* Sn₄Ni₃La₃ (I4̄3d, No. 220), (321) slab, no spin: r2SCAN meta-GGA surface energy 1.0 J/m2
* Al₃Y₅C₄ (P4/mbm, No. 127), (310) slab: r2SCAN meta-GGA surface energy 1.6 J/m2